Computed values

At the HSE level, intermetallic Rh5Ni (P4/mmm) (under uniaxial strain of -2% in the [001] direction) shows a volume of 12.9 Å³/atom.